Simulation summary

Crystal	Space group	Case	Method	Result
BaSr	Fd-3m	-	r2SCAN meta-GGA	volume per atom 60.1 Å³/atom
Zr6Fe7	R-3m	(10-11) surface, 12.7 Å thick film	r2SCAN meta-GGA	magnetization M 0.93 μB/atom